| compound | symmetry | system | method | remark | result |
|---|---|---|---|---|---|
| Ge$_2$SiN$_4$ | #160 | -1.5% biaxial strain in the (0001) plane | PBE+D3 | - | hole effective mass m$_h$* harmonically averaged over directions 0.705 mₑ |
| SrAl$_2$HfO$_6$ | #123 | - | DFT-PBE | doubtful | hole effective mass m$_h$* harmonically averaged over directions 0.842 mₑ |
| SnGeSi4N8 | Pm | +2.4% uniaxial strain along [100] | DFT-PBE | doubtful | hole effective mass m$_h$* harmonically averaged over directions 1.364 mₑ |
| SnO | Cmce | - | DFT (LDA) | - | hole effective mass m$_h$* harmonically averaged over directions 0.824 mₑ |
| Al$_3$AsSb$_2$ | #119 | - | DFT-PBEsol | - | hole effective mass m$_h$* harmonically averaged over directions 0.181 mₑ; G$_{VRH}$ 31.34 GPa; Young's modulus (Voigt–Reuss–Hill average) 79.85 GPa; elastic stiffness coefficient c$_{11}$ 107.1 GPa; elastic stiffness coefficient c$_{12}$ 25.67 GPa |
| Li$_2$TaNbSe$_6$ | #146 | - | PW91 | - | hole effective mass m$_h$* harmonically averaged over directions 0.488 mₑ |
| ordered Ge$_{0.25}$Si$_{0.75}$O$_2$ | #115 | at 3 GPa | rev-vdW-DF2 | doubtful | hole effective mass m$_h$* harmonically averaged over directions 1.736 mₑ |
| AlSe | - | two-dimensional crystal | DFT-r2SCAN | - | hole effective mass m$_h$* harmonically averaged over directions 0.732 mₑ |
| YSc$_2$In$_3$N$_6$ | #12 | +0.5% biaxial strain in the (010) plane | revTPSS | doubtful | hole effective mass m$_h$* harmonically averaged over directions 0.671 mₑ |
| Hf$_3$ZrS$_4$Se$_4$ | #156 | - | DFT-r2SCAN | - | hole effective mass m$_h$* harmonically averaged over directions 0.319 mₑ |
| BaCaTi$_2$O$_6$ | #99 | +3% biaxial strain in the (001) plane | MS2 | doubtful | hole effective mass m$_h$* harmonically averaged over directions 1.450 mₑ |
| Na$_2$CuF$_4$ | #14 | +1.5% biaxial strain in the (100) plane | DFT-PBEsol | doubtful | hole effective mass m$_h$* harmonically averaged over directions 8.359 mₑ |
| Mo4SeTe7 | Pm | -1.6% biaxial strain in the (001) plane | SCAN | - | hole effective mass m$_h$* harmonically averaged over directions 0.773 mₑ |
| HfSiO$_4$ | #3 | -2.25% uniaxial strain along [010] | DFT-PBE | doubtful | hole effective mass m$_h$* harmonically averaged over directions 3.247 mₑ |
| Si3GeN4SeO | P1 | +1.5% biaxial strain in the (100) plane | revTPSS | doubtful | hole effective mass m$_h$* harmonically averaged over directions 1.901 mₑ |
| La$_3$NbO$_7$ | #63 | +2.4% uniaxial strain along [100], other dimensions held | DFT-PBEsol | - | hole effective mass m$_h$* harmonically averaged over directions 2.000 mₑ |
| ordered ZnS$_{0.75}$Te$_{0.25}$ | #8 | - | TASK | doubtful | hole effective mass m$_h$* harmonically averaged over directions 0.418 mₑ |
| LiYNCl | #160 | - | DFT (LDA) | - | hole effective mass m$_h$* harmonically averaged over directions 1.742 mₑ |
| Rb$_2$HgF$_4$ | #139 | at 1.5 GPa | DFT-PBEsol | - | hole effective mass m$_h$* harmonically averaged over directions 0.798 mₑ |
| 2H delafossite YCuO$_2$ | - | at 9 GPa | DFT-PBEsol | doubtful | hole effective mass m$_h$* harmonically averaged over directions 6.076 mₑ |
| HgIn$_2$As$_2$Br$_2$ | #5 | - | PW91 | - | hole effective mass m$_h$* harmonically averaged over directions 0.636 mₑ |
| LaLuO$_3$ | #12 | +2% uniaxial strain along [100], other dimensions held | DFT-r2SCAN | doubtful | hole effective mass m$_h$* harmonically averaged over directions 2.199 mₑ |
| Y$_2$Ge$_2$O$_5$ | #164 | - | rev-vdW-DF2 | - | hole effective mass m$_h$* harmonically averaged over directions 1.634 mₑ |
| SrCaGe | Pnma | on the lattice of SrCaSn | DFT-PBE | doubtful: the gap is so narrow that the bands may be inverted | hole effective mass m$_h$* harmonically averaged over directions 0.292 mₑ |